At the r2SCAN level, Nb_Si substitutional defect at a 90° Shockley partial with C core in SiC [F-43m] (Burgers vector 1/6⟨112⟩, line along ⟨110⟩, glide plane (111), core structure: glide set, with the double-period reconstruction, one defect per 12.3 Å of line) shows a dNN(Nb), bulk, q = +1 of 2.02 Å and a Löwdin atomic charge on Nb in the bulk (q = +1) of 1.21 e.